r2SCAN gives scandium iron germanide (Sc$_2$FeGe$_2$) (space group C2/m) an energy of formation of -0.68 eV/atom. r2SCAN+U gives aluminum iridium vanadium oxide (AlIrV$_2$O$_8$) (space group Cmm2) an energy of formation of -2.20 eV/atom. r2SCAN gives Ti$_2$CuAg intermetallic (space group P4/nmm) an energy of formation of -0.09 eV/atom. r2SCAN predicts that lutetium nickel silicide (LuNi$_4$Si) (space group Cmmm) has an energy of formation of -0.60 eV/atom.